Relaxed structures from a DFT study of an O vacancy holding one H in amorphous In-Sc oxide (In:Sc = 5:1)

They can include metastable forms and reference structures, such as a clean host or a free molecule. Learned potentials proposed many of the starting structures, and made any amorphous part.

A periodic cell (In50O90Sc10), relaxed in r2SCAN:
150
Lattice="12.5075 0 0 0 12.5075 0 0 0 12.5075" pbc="T T T"
O 0.383 11.521 0.308
O 0.446 5.602 0.623
Sc 10.868 12.332 0.562
O 11.077 7.629 0.691
O 5.37 10.933 0.667
O 8.395 3.256 0.837
In 7.414 11.484 0.833
In 8.076 5.418 0.914
In 2.111 6.909 1.002
O 6.528 1.095 1.099
O 3.688 8.415 1.111
In 12.42 9.408 1.066
O 10.446 10.228 1.127
In 4.515 0.373 1.225
O 11.596 3.218 1.197
In 1.199 3.688 1.179
In 5.723 7.649 1.332
O 7.891 7.613 1.347
O 5.844 5.55 1.368
O 9.059 0.189 1.462
O 2.838 11.568 1.555
In 4.565 3.921 1.96
O 2.732 5.103 2.159
In 11.616 6.182 2.202
Sc 4.16 10.162 2.205
In 1.137 12.48 2.177
In 8.147 1.873 2.339
O 9.665 5.568 2.275
O 4.023 1.946 2.441
O 0.673 7.747 2.368
O 11.596 0.451 2.537
O 1.244 2.176 2.666
O 7.905 10.429 2.836
O 5.624 8.842 3.027
Sc 11.539 2.579 3.072
In 10.029 10.45 3.14
O 12.471 10.398 3.083
O 4.946 11.835 3.395
O 12.138 4.614 3.524
In 7.884 8.088 3.501
O 9.57 2.684 3.766
O 6.886 2.813 3.803
O 7.418 6.11 3.965
In 1.151 8.892 4.026
In 5.18 1.591 4.135
O 4.556 3.985 4.107
In 9.161 4.859 4.073
O 9.894 8.565 4.068
O 3.108 9.664 4.089
In 3.006 5.476 4.277
O 1.557 12.379 4.325
In 6.695 10.999 4.464
In 11.966 12.263 4.642
In 1.841 2.015 4.78
O 12.171 1.897 4.922
O 4.697 6.533 4.916
O 1.595 6.901 4.905
O 10.042 11.545 4.877
Sc 6.097 4.993 5.022
O 6.786 0.518 5.147
In 4.758 8.587 5.079
O 6.907 8.895 5.237
In 3.319 11.544 5.18
O 10.412 6.043 5.336
O 1.853 4.099 5.417
In 8.151 2.149 5.531
In 12.413 5.219 5.492
O 3.72 1.154 5.581
O 8.118 4.259 5.812
O 0.241 9.111 5.865
In 10.778 8.163 5.974
O 5.116 10.795 5.986
O 9.659 1.439 6.76
O 7.786 11.084 6.763
O 11.848 12.243 6.815
Sc 1.686 7.571 6.894
O 3.721 8.403 6.93
O 1.467 1.949 7.004
In 11.797 1.97 6.99
O 5.471 4.812 6.975
Sc 9.755 11.642 6.953
O 11.372 4.083 7.062
In 9.336 5.373 7.141
O 12.397 6.642 7.117
O 9.071 7.585 7.153
In 7.505 9.013 7.212
O 2.394 11.269 7.201
In 6.144 12.395 7.168
In 2.56 3.792 7.418
In 0.31 10.564 7.538
O 7.01 1.801 7.577
O 2.681 5.904 7.631
O 10.668 9.749 7.585
In 4.7 6.586 7.939
In 2.851 0.684 8.005
O 6.355 7.725 8.379
O 1.432 8.987 8.358
O 3.845 2.543 8.458
In 5.886 3.439 8.503
O 8.177 4.158 8.582
Sc 3.481 9.721 8.565
O 4.647 12.056 8.621
In 8.931 2.028 8.725
In 12.104 5.227 8.739
O 9.377 12.379 8.876
O 11.411 1.903 9.029
O 10.2 6.123 8.982
Sc 9.838 8.255 9.092
O 1.4 4.115 9.152
O 8.257 9.632 9.157
O 4.572 5.062 9.633
O 3.494 7.787 9.566
O 0.195 11.104 9.706
O 1.877 1.026 9.913
In 2.493 5.857 9.914
In 11.241 0.045 9.972
O 0.56 6.708 10.065
O 5.746 2.238 10.224
O 5.117 9.785 10.154
In 8.657 5.335 10.258
In 0.596 8.956 10.28
In 0.459 2.606 10.433
In 6.788 8.525 10.355
Sc 8.489 11.259 10.383
O 2.672 10.218 10.505
O 11.072 8.487 10.642
O 11.652 4.25 10.669
O 8.557 7.449 10.682
In 5.189 11.772 10.7
In 3.704 2.392 10.822
O 8.851 2.431 10.758
O 7.081 12.408 11.168
In 1.762 11.905 11.263
Sc 3.69 8.581 11.404
O 10.117 11.534 11.39
O 7.115 4.788 11.511
In 11.63 6.3 11.574
O 3.763 0.409 11.71
O 11.62 1.322 11.706
In 5.143 5.398 11.655
O 5.565 7.562 11.744
O 3.192 6.296 11.839
In 6.991 2.432 11.857
O 1.963 3.035 11.866
O 7.878 9.908 11.928
O 9.771 5.332 12.038
In 10.323 3.18 12.078
O 1.321 8.576 12.216
O 4.8 3.405 12.443
In 9.367 8.578 12.477

A periodic cell (HIn50O89Sc10, charge +1), relaxed in r2SCAN:
150
Lattice="12.5075 0 0 0 12.5075 0 0 0 12.5075" pbc="T T T"
O 0.393 11.525 0.317
O 0.433 5.613 0.618
O 5.356 10.934 0.625
Sc 10.859 12.34 0.567
O 11.075 7.642 0.675
O 8.401 3.249 0.823
In 7.406 11.49 0.834
In 8.082 5.406 0.903
In 2.092 6.903 1.015
O 6.532 1.098 1.109
O 3.691 8.386 1.113
In 12.415 9.416 1.075
O 10.446 10.237 1.127
O 11.588 3.227 1.197
In 1.179 3.702 1.172
In 4.523 0.375 1.262
In 5.736 7.606 1.323
O 7.896 7.606 1.342
O 5.862 5.524 1.363
O 9.056 0.18 1.487
O 2.853 11.574 1.657
In 4.53 3.948 1.926
In 1.129 0.009 2.161
O 2.723 5.132 2.184
In 11.604 6.194 2.194
Sc 4.191 10.122 2.157
In 8.154 1.887 2.34
O 9.664 5.555 2.264
O 0.656 7.769 2.382
O 11.595 0.469 2.53
O 4.041 1.969 2.456
O 1.246 2.195 2.659
O 7.875 10.442 2.841
O 5.617 8.784 3.017
Sc 11.528 2.596 3.073
O 12.442 10.425 3.116
In 10.001 10.481 3.13
O 5.015 11.797 3.33
O 12.135 4.632 3.527
In 7.839 8.14 3.497
O 9.572 2.689 3.774
O 6.933 2.928 3.797
O 7.428 6.162 3.991
In 1.143 8.928 4.037
O 4.576 4.039 4.088
In 9.161 4.887 4.072
O 9.849 8.603 4.068
O 3.116 9.677 4.056
In 5.198 1.81 4.169
In 3.027 5.522 4.301
O 1.559 12.404 4.327
In 6.737 11.067 4.509
In 11.958 12.254 4.625
In 1.813 2.055 4.773
In 3.452 11.681 4.842
O 12.158 1.892 4.917
O 1.627 6.959 4.916
O 10.001 11.593 4.862
Sc 6.139 5.016 5.019
O 6.742 0.608 5.13
O 4.708 6.553 5.052
In 4.735 8.626 5.085
O 6.863 8.966 5.247
O 10.421 6.072 5.333
O 1.863 4.137 5.412
O 3.714 1.22 5.519
In 8.167 2.178 5.527
In 12.42 5.247 5.49
O 8.139 4.283 5.818
In 10.733 8.171 5.949
O 0.207 9.13 5.88
O 5.024 10.9 5.971
O 7.729 11.136 6.73
O 9.653 1.446 6.761
O 11.841 12.238 6.798
Sc 1.688 7.609 6.902
O 3.704 8.448 6.937
Sc 9.703 11.703 6.926
O 1.454 1.985 6.99
In 11.79 1.987 6.982
O 5.487 4.754 6.957
O 11.374 4.102 7.053
In 9.355 5.377 7.146
O 12.414 6.661 7.122
O 9.039 7.587 7.158
In 7.498 9.041 7.213
H 2.217 11.605 7.213
In 6.069 12.441 7.173
In 2.572 3.804 7.412
O 7 1.797 7.591
O 2.691 5.924 7.624
O 10.594 9.759 7.569
In 0.133 10.519 7.585
In 4.72 6.548 7.835
In 2.803 0.687 8
O 1.487 9.12 8.321
O 3.838 2.517 8.435
O 6.252 7.819 8.359
In 5.876 3.424 8.52
O 8.186 4.155 8.581
O 4.573 11.997 8.63
In 8.923 2.036 8.729
In 12.119 5.242 8.732
Sc 3.603 9.581 8.688
O 9.363 12.384 8.87
O 11.408 1.912 9.021
O 10.209 6.133 8.979
O 1.41 4.121 9.145
Sc 9.822 8.251 9.098
O 8.228 9.641 9.153
O 4.587 5.073 9.597
O 3.477 7.784 9.6
O 0.167 11.116 9.71
O 1.874 1.038 9.916
In 2.513 5.84 9.914
In 11.215 0.069 9.985
O 0.594 6.73 10.046
O 5.721 2.216 10.233
O 5.109 9.774 10.228
In 8.669 5.328 10.255
In 0.64 8.959 10.278
In 0.452 2.621 10.427
In 6.785 8.52 10.363
Sc 8.471 11.268 10.382
O 2.658 10.198 10.544
O 11.104 8.487 10.604
O 11.655 4.271 10.657
O 8.557 7.451 10.67
In 5.16 11.773 10.738
In 3.682 2.372 10.837
O 8.857 2.418 10.761
In 1.743 11.909 11.25
O 7.061 12.412 11.168
O 10.094 11.554 11.396
O 7.12 4.773 11.496
Sc 3.675 8.558 11.471
In 5.15 5.386 11.626
In 11.636 6.325 11.553
O 3.727 0.402 11.75
O 11.624 1.332 11.709
O 5.563 7.539 11.74
O 3.193 6.286 11.847
In 6.993 2.415 11.85
O 1.949 3.049 11.865
O 7.874 9.911 11.927
O 9.777 5.343 12.032
In 10.325 3.191 12.074
O 1.325 8.567 12.234
O 4.781 3.41 12.426
In 9.354 8.581 12.493

A periodic cell (HIn50O89Sc10, charge +1), relaxed in HSE06:
150
Lattice="12.5075 0 0 0 12.5075 0 0 0 12.5075" pbc="T T T"
O 0.418 11.543 0.323
O 0.44 5.612 0.623
Sc 10.877 12.328 0.569
O 11.069 7.635 0.666
O 5.385 10.94 0.657
O 8.419 3.259 0.803
In 7.419 11.497 0.815
In 8.095 5.412 0.894
O 6.559 1.108 1.04
In 2.087 6.915 1.015
O 3.69 8.403 1.099
In 12.408 9.411 1.102
O 10.453 10.231 1.147
O 11.593 3.237 1.202
In 1.179 3.702 1.168
In 4.559 0.373 1.256
In 5.729 7.605 1.312
O 7.886 7.605 1.344
O 5.876 5.533 1.36
O 9.066 0.171 1.484
O 2.88 11.602 1.679
In 4.541 3.971 1.929
In 1.156 0.034 2.156
O 2.731 5.141 2.189
In 11.607 6.177 2.18
Sc 4.205 10.131 2.163
In 8.174 1.888 2.3
O 9.662 5.567 2.266
O 4.107 1.984 2.425
O 0.648 7.755 2.392
O 11.625 0.473 2.519
O 1.264 2.212 2.665
O 7.854 10.462 2.859
O 5.609 8.764 3.008
Sc 11.538 2.596 3.073
O 12.438 10.395 3.133
In 9.967 10.476 3.134
O 5.023 11.792 3.333
O 12.108 4.641 3.547
In 7.789 8.155 3.503
O 9.584 2.705 3.75
O 6.963 2.867 3.757
O 7.443 6.177 4.017
O 4.616 4.056 4.09
In 9.17 4.907 4.074
O 9.786 8.616 4.077
In 1.142 8.913 4.051
O 3.111 9.684 4.059
In 5.205 1.832 4.166
In 3.031 5.515 4.302
O 1.556 12.402 4.318
In 6.717 11.082 4.522
In 11.964 12.239 4.604
In 1.798 2.051 4.785
O 10.012 11.596 4.85
In 3.456 11.7 4.821
O 12.152 1.876 4.918
O 1.673 6.978 4.921
Sc 6.133 5.071 5.044
O 4.702 6.567 5.02
In 4.708 8.63 5.094
O 6.731 0.619 5.16
O 6.822 8.982 5.26
O 1.863 4.137 5.411
O 10.42 6.077 5.362
O 3.697 1.242 5.459
In 8.185 2.178 5.488
In 12.403 5.216 5.508
O 8.148 4.27 5.798
In 10.678 8.183 5.928
O 0.165 9.075 5.88
O 5.009 10.934 5.969
O 7.727 11.132 6.738
O 9.634 1.444 6.762
O 11.84 12.206 6.777
Sc 1.695 7.581 6.903
Sc 9.699 11.71 6.913
O 1.446 1.985 6.992
In 11.781 1.964 6.981
O 5.548 4.813 6.989
O 3.704 8.448 6.95
O 11.361 4.075 7.06
In 9.349 5.358 7.148
O 12.48 6.574 7.136
O 9.017 7.582 7.161
In 7.487 9.043 7.214
H 2.246 11.624 7.233
In 6.076 12.443 7.176
In 2.536 3.806 7.419
O 6.984 1.797 7.622
O 2.722 5.912 7.635
O 10.565 9.748 7.55
In 0.089 10.481 7.585
In 4.726 6.556 7.887
In 2.798 0.699 8.017
O 1.464 9.111 8.312
O 3.833 2.53 8.396
O 6.236 7.855 8.373
In 5.846 3.419 8.51
O 8.202 4.156 8.584
O 4.588 12.023 8.63
In 8.883 2.022 8.722
In 12.11 5.219 8.743
Sc 3.577 9.566 8.698
O 9.38 12.382 8.866
O 11.461 1.883 9.017
O 10.207 6.124 8.966
Sc 9.803 8.232 9.098
O 1.411 4.123 9.162
O 8.225 9.635 9.156
O 4.582 5.085 9.611
O 3.464 7.781 9.6
O 0.157 11.113 9.7
O 1.901 1.035 9.939
In 2.507 5.843 9.918
In 11.218 0.07 9.991
O 0.592 6.716 10.061
O 5.699 2.255 10.25
O 5.086 9.776 10.245
In 8.668 5.328 10.25
In 0.629 8.948 10.281
In 0.457 2.61 10.43
In 6.781 8.538 10.367
Sc 8.499 11.253 10.374
O 2.629 10.169 10.547
O 11.103 8.473 10.574
O 8.861 2.425 10.746
O 11.664 4.261 10.664
O 8.543 7.447 10.665
In 5.172 11.781 10.707
In 3.682 2.36 10.886
O 7.07 12.374 11.117
In 1.748 11.891 11.241
O 10.109 11.56 11.401
O 7.123 4.785 11.499
Sc 3.677 8.547 11.47
In 5.151 5.395 11.623
In 11.641 6.323 11.555
O 3.749 0.38 11.75
O 11.61 1.338 11.709
O 5.565 7.542 11.735
In 7.008 2.449 11.831
O 3.189 6.304 11.848
O 1.937 3.025 11.877
O 7.901 9.91 11.93
O 9.783 5.343 12.015
In 10.336 3.19 12.068
O 1.285 8.569 12.248
O 4.752 3.453 12.428
In 9.346 8.563 12.505

A periodic cell (In50O90Sc10), relaxed in HSE06:
150
Lattice="12.5075 0 0 0 12.5075 0 0 0 12.5075" pbc="T T T"
O 0.406 11.542 0.32
O 0.454 5.605 0.626
Sc 10.882 12.318 0.57
O 11.07 7.62 0.687
O 5.402 10.941 0.711
O 8.412 3.272 0.825
In 7.431 11.486 0.807
In 8.089 5.43 0.908
O 6.557 1.112 1.021
In 2.107 6.926 1.001
O 3.687 8.439 1.096
In 12.412 9.406 1.093
O 10.453 10.222 1.148
In 4.551 0.379 1.196
O 11.607 3.233 1.202
In 1.205 3.694 1.173
In 5.718 7.657 1.321
O 5.853 5.566 1.358
O 7.884 7.613 1.351
O 9.063 0.177 1.462
O 2.868 11.606 1.571
In 4.572 3.945 1.957
In 1.167 0.008 2.172
O 2.737 5.117 2.165
In 11.618 6.166 2.19
Sc 4.174 10.183 2.215
In 8.168 1.872 2.302
O 9.663 5.582 2.28
O 4.087 1.958 2.406
O 0.668 7.738 2.377
O 11.629 0.466 2.526
O 1.268 2.198 2.673
O 7.896 10.425 2.852
O 5.604 8.819 3.026
Sc 11.551 2.589 3.073
O 12.458 10.37 3.1
In 10.009 10.422 3.153
O 4.969 11.843 3.395
O 12.121 4.625 3.541
In 7.85 8.094 3.508
O 9.578 2.703 3.742
O 6.906 2.724 3.775
O 7.424 6.119 3.987
In 1.152 8.881 4.035
In 5.191 1.551 4.112
O 4.601 4.026 4.088
In 9.165 4.872 4.075
O 9.849 8.561 4.095
O 3.1 9.679 4.095
In 3.017 5.473 4.283
O 1.548 12.379 4.318
In 6.685 11.001 4.465
In 11.964 12.259 4.617
In 1.831 2.013 4.793
O 12.169 1.889 4.923
O 1.622 6.902 4.907
O 10.051 11.545 4.864
Sc 6.089 5.041 5.049
O 4.687 6.551 4.953
In 4.738 8.602 5.092
O 6.79 0.504 5.178
O 6.88 8.908 5.244
In 3.3 11.551 5.199
O 1.866 4.096 5.423
O 10.408 6.031 5.362
O 3.707 1.162 5.528
In 8.158 2.144 5.507
In 12.406 5.198 5.504
O 8.118 4.245 5.795
O 0.228 9.072 5.868
In 10.755 8.158 5.974
O 5.103 10.81 5.974
O 9.643 1.444 6.762
O 7.79 11.073 6.787
O 11.843 12.223 6.791
Sc 1.677 7.554 6.892
O 3.696 8.409 6.935
Sc 9.759 11.638 6.943
O 1.468 1.944 7.008
In 11.791 1.95 6.989
O 5.5 4.833 7
O 11.386 4.062 7.069
In 9.332 5.351 7.142
O 12.421 6.596 7.12
O 9.057 7.572 7.16
In 7.507 9.007 7.208
O 2.377 11.282 7.212
In 6.159 12.388 7.165
In 2.531 3.792 7.435
In 0.293 10.549 7.535
O 7 1.798 7.595
O 2.691 5.897 7.641
O 10.656 9.736 7.564
In 4.697 6.588 7.948
In 2.836 0.687 8.029
O 6.319 7.767 8.371
O 1.406 8.976 8.361
O 3.827 2.554 8.462
In 5.863 3.428 8.496
O 8.188 4.157 8.581
Sc 3.44 9.683 8.578
O 4.657 12.098 8.601
In 8.9 2.012 8.721
In 12.1 5.214 8.748
O 9.398 12.374 8.874
O 11.455 1.878 9.026
O 10.198 6.106 8.973
Sc 9.822 8.229 9.093
O 1.397 4.123 9.17
O 8.259 9.615 9.159
O 4.564 5.085 9.641
O 3.481 7.794 9.566
O 0.181 11.097 9.701
O 1.88 1.012 9.931
In 2.49 5.87 9.915
In 11.245 0.048 9.983
O 0.555 6.7 10.075
O 5.737 2.274 10.239
O 5.1 9.795 10.171
In 8.659 5.325 10.255
In 6.78 8.536 10.345
In 0.573 8.951 10.285
In 0.461 2.599 10.436
Sc 8.521 11.234 10.373
O 2.647 10.197 10.514
O 11.059 8.471 10.628
In 5.201 11.792 10.647
O 8.855 2.449 10.744
O 11.66 4.243 10.676
O 8.537 7.436 10.669
In 3.705 2.392 10.85
O 7.091 12.357 11.112
In 1.762 11.887 11.258
Sc 3.695 8.582 11.405
O 10.132 11.541 11.398
O 7.117 4.8 11.516
In 5.143 5.416 11.648
In 11.636 6.295 11.578
O 3.787 0.396 11.691
O 11.603 1.33 11.711
O 5.567 7.572 11.737
In 7.005 2.482 11.843
O 3.187 6.323 11.838
O 1.954 3.009 11.876
O 7.907 9.901 11.928
O 9.775 5.333 12.025
In 10.336 3.18 12.075
O 1.276 8.582 12.228
O 4.773 3.451 12.438
In 9.366 8.558 12.479

A periodic cell (HIn50O89Sc10, charge -1), relaxed in r2SCAN:
150
Lattice="12.5075 0 0 0 12.5075 0 0 0 12.5075" pbc="T T T"
O 0.391 11.545 0.337
O 0.415 5.654 0.624
Sc 10.861 12.339 0.58
O 11.072 7.658 0.666
O 5.403 10.929 0.657
O 8.397 3.255 0.834
In 7.441 11.48 0.837
In 8.075 5.409 0.902
In 2.084 6.934 0.999
O 6.537 1.11 1.117
O 3.692 8.398 1.076
In 12.421 9.445 1.087
O 10.439 10.241 1.134
O 11.578 3.257 1.212
In 1.167 3.771 1.206
In 4.546 0.352 1.252
O 5.852 5.521 1.35
In 5.728 7.607 1.279
O 7.891 7.596 1.307
O 9.061 0.208 1.473
O 2.842 11.568 1.55
In 4.512 3.944 1.917
In 1.179 0.133 2.088
Sc 4.172 10.124 2.147
O 2.731 5.173 2.185
In 11.598 6.233 2.208
In 8.142 1.89 2.349
O 9.665 5.574 2.261
O 4.028 1.956 2.424
O 0.656 7.796 2.38
O 11.62 0.493 2.494
O 1.249 2.265 2.664
O 7.876 10.456 2.826
O 5.636 8.75 2.992
Sc 11.532 2.58 3.075
In 10.002 10.425 3.149
O 12.375 10.39 3.171
O 4.949 11.802 3.353
O 12.11 4.643 3.532
In 7.805 8.087 3.469
O 9.565 2.682 3.764
O 6.892 2.873 3.826
O 7.425 6.09 3.942
O 3.137 9.566 3.916
O 9.8 8.533 4.024
In 5.168 1.69 4.142
O 4.571 4.035 4.06
In 9.204 4.875 4.073
In 1.128 8.919 4.088
O 1.563 12.469 4.182
In 3.061 5.523 4.322
In 6.718 11.028 4.491
In 11.999 12.194 4.594
In 1.816 2.046 4.792
O 10.028 11.579 4.849
O 12.152 1.853 4.908
O 1.645 6.918 4.908
In 3.341 11.563 4.928
Sc 6.175 4.928 4.995
O 6.749 0.563 5.121
O 4.76 6.524 5.149
In 4.734 8.613 5.074
O 6.88 8.921 5.221
O 10.441 6.055 5.348
O 1.882 4.125 5.399
O 3.693 1.156 5.506
In 8.17 2.132 5.54
In 12.45 5.239 5.498
O 8.159 4.241 5.797
In 10.663 8.163 5.936
O 0.115 8.942 5.872
O 5.049 10.819 5.934
H 2.024 10.64 5.967
O 7.76 11.108 6.688
O 9.672 1.437 6.769
O 11.887 12.149 6.794
O 5.521 4.685 6.934
Sc 1.603 7.669 6.894
O 3.656 8.419 6.896
Sc 9.799 11.547 6.936
In 11.783 1.946 6.976
O 1.433 2.022 6.992
O 11.351 4.064 7.054
In 9.377 5.307 7.153
O 12.473 6.544 7.175
O 8.932 7.439 7.166
In 7.533 9.035 7.187
In 6.12 12.389 7.156
In 2.556 3.794 7.427
O 10.303 9.639 7.481
O 7.017 1.774 7.585
O 2.697 5.912 7.615
In 0.985 11.095 7.614
In 4.722 6.52 7.686
In 2.793 0.66 8.085
O 6.097 7.957 8.296
O 1.517 9.176 8.311
O 3.829 2.499 8.449
In 5.87 3.386 8.524
O 8.191 4.12 8.583
O 4.72 11.933 8.633
In 8.937 1.991 8.724
Sc 3.701 9.516 8.676
In 12.126 5.185 8.752
O 9.396 12.338 8.863
O 11.442 1.891 9.034
O 10.23 6.102 8.994
Sc 9.796 8.225 9.039
O 1.43 4.108 9.193
O 8.181 9.62 9.167
O 4.617 5.072 9.564
O 3.477 7.777 9.603
O 0.239 11.161 9.778
In 2.527 5.862 9.877
In 11.237 0.051 9.992
O 0.591 6.745 10.041
O 1.901 1.107 10.062
O 5.717 2.187 10.243
In 8.672 5.3 10.249
In 0.597 8.998 10.216
In 6.761 8.489 10.329
O 5.114 9.758 10.308
Sc 8.496 11.24 10.38
In 0.455 2.622 10.499
O 2.687 10.189 10.536
O 8.523 7.417 10.63
O 11.06 8.491 10.579
O 11.658 4.264 10.687
In 5.227 11.78 10.713
O 8.859 2.423 10.755
In 3.665 2.365 10.864
O 7.121 12.415 11.195
In 1.798 11.884 11.29
O 10.119 11.524 11.396
O 7.119 4.752 11.494
In 11.633 6.349 11.538
Sc 3.656 8.569 11.455
In 5.141 5.372 11.6
O 3.798 0.387 11.742
O 11.583 1.34 11.735
O 5.556 7.504 11.712
In 6.998 2.409 11.85
O 3.176 6.267 11.839
O 1.954 3.076 11.941
O 7.882 9.898 11.926
O 9.773 5.352 12.031
In 10.315 3.191 12.094
O 1.288 8.592 12.204
O 4.788 3.405 12.421
In 9.366 8.578 12.451

A periodic cell (HIn50O89Sc10, charge -1), relaxed in HSE06:
150
Lattice="12.5075 0 0 0 12.5075 0 0 0 12.5075" pbc="T T T"
O 0.419 11.561 0.343
O 0.422 5.647 0.623
O 11.065 7.647 0.648
Sc 10.879 12.332 0.582
O 5.428 10.929 0.693
O 8.407 3.264 0.809
In 7.451 11.487 0.826
In 8.088 5.414 0.889
O 6.559 1.114 1.05
In 2.079 6.938 0.996
O 3.69 8.406 1.068
In 12.416 9.439 1.103
O 10.45 10.235 1.149
O 11.576 3.26 1.216
In 1.163 3.765 1.213
In 4.577 0.342 1.263
O 5.866 5.53 1.349
In 5.725 7.605 1.271
O 7.885 7.594 1.307
O 9.07 0.206 1.459
O 2.866 11.587 1.586
In 4.532 3.96 1.932
In 1.193 0.134 2.096
O 2.74 5.169 2.185
In 11.598 6.21 2.186
Sc 4.183 10.126 2.161
In 8.157 1.892 2.309
O 9.662 5.579 2.26
O 4.088 1.967 2.404
O 0.645 7.776 2.378
O 11.638 0.488 2.491
O 1.259 2.265 2.669
O 7.862 10.494 2.845
O 5.638 8.738 2.98
Sc 11.537 2.57 3.074
In 9.978 10.426 3.15
O 12.377 10.362 3.176
O 4.953 11.797 3.365
O 12.09 4.647 3.542
In 7.762 8.095 3.475
O 9.572 2.696 3.74
O 6.917 2.802 3.788
O 3.137 9.564 3.922
O 7.443 6.1 3.962
O 9.742 8.549 4.023
In 5.168 1.698 4.149
O 4.61 4.038 4.074
In 9.21 4.884 4.072
In 1.126 8.894 4.087
O 1.55 12.465 4.185
In 3.068 5.512 4.317
In 6.693 11.039 4.504
In 12.004 12.179 4.592
In 1.794 2.039 4.805
O 10.047 11.567 4.849
O 12.138 1.837 4.909
O 1.696 6.928 4.906
In 3.329 11.564 4.927
Sc 6.166 4.991 5.024
O 4.757 6.539 5.084
In 4.712 8.614 5.09
O 6.73 0.567 5.163
O 6.847 8.936 5.232
O 1.879 4.123 5.386
O 10.436 6.052 5.367
O 3.667 1.158 5.462
In 8.177 2.132 5.508
In 12.434 5.216 5.504
O 8.16 4.229 5.778
O 0.078 8.835 5.841
In 10.61 8.167 5.906
H 1.986 10.626 5.949
O 5.029 10.837 5.939
O 7.753 11.104 6.704
O 9.648 1.443 6.773
O 11.887 12.129 6.794
Sc 1.603 7.652 6.883
O 3.667 8.412 6.919
Sc 9.8 11.538 6.932
In 11.766 1.934 6.975
O 1.413 2.036 6.989
O 5.592 4.772 6.974
O 11.331 4.046 7.058
In 9.365 5.295 7.152
O 0.048 6.452 7.185
O 8.915 7.429 7.165
In 7.532 9.033 7.189
In 6.126 12.388 7.167
In 2.514 3.811 7.424
O 10.266 9.626 7.451
O 6.997 1.778 7.615
O 2.729 5.906 7.628
In 1.014 11.143 7.645
In 4.727 6.536 7.772
In 2.804 0.696 8.086
O 6.12 7.961 8.317
O 1.496 9.19 8.299
O 3.84 2.523 8.353
In 5.833 3.391 8.509
O 8.214 4.121 8.589
O 4.723 11.96 8.632
In 8.891 1.981 8.715
Sc 3.665 9.511 8.686
In 12.113 5.159 8.76
O 9.411 12.339 8.862
O 11.502 1.869 9.033
O 10.231 6.103 8.98
Sc 9.785 8.217 9.032
O 1.432 4.112 9.207
O 8.184 9.619 9.172
O 4.606 5.085 9.584
O 3.471 7.776 9.601
O 0.243 11.181 9.794
In 2.514 5.865 9.882
In 11.233 0.062 10
O 0.584 6.738 10.05
O 1.955 1.126 10.082
In 8.67 5.314 10.24
In 0.587 8.999 10.211
O 5.679 2.236 10.258
In 6.762 8.507 10.332
O 5.098 9.759 10.312
Sc 8.519 11.23 10.377
In 0.468 2.615 10.498
O 11.061 8.497 10.543
O 2.669 10.17 10.543
O 8.517 7.422 10.629
O 8.862 2.409 10.744
O 11.667 4.253 10.69
In 5.227 11.779 10.692
In 3.664 2.349 10.942
O 7.117 12.382 11.141
In 1.799 11.878 11.277
O 10.13 11.539 11.402
O 7.121 4.766 11.49
In 11.639 6.346 11.533
Sc 3.659 8.558 11.455
In 5.143 5.381 11.6
O 11.582 1.349 11.735
O 5.559 7.51 11.71
O 3.815 0.359 11.758
In 7.008 2.434 11.826
O 3.173 6.289 11.835
O 7.909 9.904 11.933
O 1.939 3.063 11.959
O 9.779 5.348 12.01
In 10.324 3.19 12.083
O 1.254 8.593 12.21
O 4.767 3.447 12.435
In 9.358 8.563 12.46
